Computed values

1. MgPd3P (magnesium palladium phosphide) (P2_1/m), (010) facet, 3.9 Å thick layer: HSE12s work function 4.46 eV
2. Ca3AgIn2 (P4/mmm), (110) surface, 7.8 Å film: DFT-PBEsol work function 3.34 eV
3. AgCu2Sn4 intermetallic, (10-11) film, thickness t ≈ 7 Å (ordered-cell indices): DFT-r2SCAN work function 4.29 eV
4. Zr3Ti2Zn (P4/mmm), (110) surface, 8.6 Å film: DFT-PBEsol work function 3.95 eV
5. Ni3Fe intermetallic (P4/mmm), (110) facet, 5.2 Å thick layer: BEEF-vdW work function 4.96 eV
6. SiTe2, Sb substituting for Si in a sheet, 1 in 8: DFT-HSE06 work function 4.98 eV
7. Zr4CoPt intermetallic (I422), (100) facet, 13.0 Å thick layer: DFT-r2SCAN work function 2.89 eV
8. Ti2CO, (110) film, about 8 Å thick, with Mn for the outermost Ti: DFT-r2SCAN (remark: doubtful) work function 3.87 eV
9. Au5CuSn6 intermetallic (P-31m), (11-20) facet, 11.2 Å thick layer: optB88-vdW work function 4.35 eV
10. Ca3Cu4Ga4 intermetallic (I-43m), (100) facet, 11.2 Å thick layer: DFT-HSE06 work function 4.19 eV
11. Ni8N (nickel nitride) (Fm-3m), (111) facet, 12.3 Å thick layer: optPBE-vdW work function 5.38 eV
12. CaScPt2Al intermetallic (I-4m2), (100) facet, 6.2 Å thick layer: DFT-r2SCAN work function 3.54 eV